DFT results

## germanium, S_Ge, at the measured lattice, charge +1, Td symmetry, atom: the defect's S, with 4 Ge as neighbours
r²SCAN results
remark: the cell may be too small
maximum eigenvalue of the atom's 3×3 on-site Hessian block (all other atoms frozen): 4.27 eV/Å²
middle eigenvalue of the on-site force-constant matrix with all other atoms held fixed: 4.24 eV/Å²
lowest eigenvalue of the single-atom Hessian (all other atoms frozen): 4.22 eV/Å²

## 3C-SiC(001)-2×1 with H on all other surface sites, reaction N2(g) → N2* (addition to dangling bonds; one N atom bonds to each site) at the two atoms of one dimer (bare Si and bare Si), surface supercell of 1.52 nm²
r2SCAN+rVV10 results
ΔZPE of reaction (separated reactants → product): 0.07 eV

## Lu2Ni2In in Cmmm, with the a axis shorter than b
r2SCAN + Boltzmann transport results
remark: this method missed its lab check
a-axis phonon-limited resistivity at 373 K: 13.1 uOhm cm
ρ_ph along the b axis at 373 K: 42.7 uOhm cm
electron-phonon resistivity at 373 K along [001]: 15.8 uOhm cm
direction-averaged phonon-limited resistivity at 373 K: 18.4 uOhm cm

## a free-standing (100) film of 6 cation layers cut from antipolar orthorhombic (Pbca) HfO2, indexed on a 10.0 × 5.2 × 5.0 Å cell, with 1 HF taken up on each face per 26 Å² cell
r2SCAN on r2SCAN+rVV10 geometries results
remark: not checked against measurements; the bare film is only metastable
energy of adsorption on the initially bare film, per HF (negative when energetically favoured): -2.483 eV